Simulation summary

tetragonal LaRhGa5 (space group P4/mmm, tetragonal), Zn substitutional on Ga (ZnGa) (12-fold site), 1/20 substitution by optB88-vdW (remark: doubtful: it includes the strain energy of another functional's geometry) → substitutional energy 0.25 eV
triclinic La6Ge2AsTe3 (space group P-1, triclinic) by HSE12s → electronic density of states near the Fermi level (within about 0.4 eV) 0.222 states/eV per atom
rhombohedral cadmium bromide (CdBr2) (space group R-3m, rhombohedral) by HSE06+D3 → unit cell dimension a 4.020 Å, unit-cell parameter c 38.55 Å, density 5.027 g/cm^3, mean nearest-neighbor separation 2.792 Å, average interlayer spacing 6.425 Å [experiment: CdBr2 (hexagonal): density 5.19 g/cm³ (298 K)]
(100) orthorhombic Ni3Sn2Sb surface (space group Cmcm, orthorhombic), 17.7 Å thick film by DFT-PBEsol → electronic density of states near the Fermi level (within about 0.2 eV) 0.546 states/eV per atom
delafossite LaCuO2 (space group R-3m, rhombohedral), Se substitutional on Cu (SeCu), 1/8 substitution by DFT-HSE06 (remark: doubtful: the result may have an error that comes from the set-up or the analysis) → maximum site-projected spin moment 0.400 Bohr magnetons
(100) orthorhombic Ca2HfO4 surface (space group Pbam, orthorhombic), 5.7 Å thick film by vdW-DF-C09 → specific surface energy 1.84 J/m2
rhombohedral GeSbSe3 (space group R-3, rhombohedral) by r2SCAN+D3(BJ) → second-order elastic constant C33 31.10 GPa, second-order elastic constant C44 10.18 GPa, ν_VRH 0.274
(110) rutile magnesium fluoride surface, 9.8 Å thick film by DFT-PBEsol → CBM depth below vacuum 2.90 eV
monoclinic NbTi2Te2Se4 (space group C2/m, monoclinic) by MS-PBEl → electronic density of states near the Fermi level (within about 0.4 eV) 0.480 states/eV per atom
FePt2Ni (space group I-4m2), (100) surface, 5.6 Å film by DFT-r2SCAN (remark: doubtful) → near-E_F spin polarization -51.62 %
SrAuCuGe2 (space group I-4m2), Si substituting for Ge, 1 in 10 by DFT-HSE06 → electronic density of states near the Fermi level (within about 0.4 eV) 0.270 states/eV per atom
LaZnNiGe2 (space group I-4m2), (100) surface, 8.3 Å film by DFT (LDA) → work function φ 4.07 eV
hexagonal YRuGa (space group P-6m2, hexagonal), neutral vacancy on the Y sublattice (VY), calculated in a cell of 36 atoms by DFT-r2SCAN → average outward displacement of the defect's nearest neighbors -0.071 Å, largest displacement of a host atom 0.206 Å
orthorhombic W3MoGeSi7 (space group Imm2, orthorhombic), neutral W-on-Si antisite defect (WSi) (site 1 of 5), calculated in a cell of 36 atoms by DFT-r2SCAN → electronic density of states near the Fermi level (within about 0.4 eV) 0.273 states/eV per atom
monoclinic TiMoSe4 (space group Cm, monoclinic), neutral Se-on-Mo antisite defect (SeMo), calculated in a cell of 36 atoms by HSE06+D3(BJ) → electronic density of states near the Fermi level (within about 0.4 eV) 0.234 states/eV per atom
Ti2SnS6 (space group P-31m), In substituting for Ti, 1 in 6 by DFT (LDA) → electronic density of states near the Fermi level (within about 0.4 eV) 0.343 states/eV per atom
tetragonal Rh4PdAl5 (space group P4/mmm, tetragonal) by DFT-HSE06 → computed band-gap energy 0.00 eV
Ga13CN (space group R3m) by PET-OMat-S (machine-learned potential) → Debye temperature derived from elastic moduli 306.6 K
CaY2Pd (space group P4/mmm) by MACE-MPA-0 (machine-learned potential) → formation energy -0.38 eV per atom
KGaSe2 (space group C2/c) by DFT-HSE06 → unit cell dimension a 8.593 Å, length of lattice vector b 10.82 Å, unit-cell parameter c 6.315 Å, density 3.544 g/cm^3, mean nearest-neighbor separation 2.656 Å, conventional unit cell angle β 121.7 deg
orthorhombic Nb12InAl3 (space group Pmmm, orthorhombic), neutral vacancy on the Nb sublattice (VNb) (site 4 of 5), calculated in a cell of 32 atoms by DFT-r2SCAN → average outward displacement of the defect's nearest neighbors -0.020 Å, largest displacement of a host atom 0.145 Å
orthorhombic La2Pd3AuSb4 (space group C222, orthorhombic) by DFT-r2SCAN (remark: doubtful: the k-mesh, or the interpolation on it, may be too coarse) → unit cell dimension a 6.677 Å, length of lattice vector b 6.712 Å
(001) orthorhombic CrCoP surface (space group Pnma, orthorhombic), 13.1 Å thick film by TM → work function φ 4.36 eV
tetragonal Fe2Al (space group I4_1/amd, tetragonal) by PBEsol+DMFT → largest screened d-shell local moment in the paramagnetic phase 1.636 Bohr magnetons, largest unscreened (instantaneous) d-shell local moment 2.239 Bohr magnetons